Within PBE0@PBE, the (110) cubic Na$_2$PtH$_6$ surface in No. 225 (10.2 Å slab) is found to have an ionization energy of 7.35 eV. Within PBEsol+D3(BJ), the (100) surface of Ga3As2Bi in I-4m2 (8.5 Å film) is found to have an ionization energy of 4.24 eV.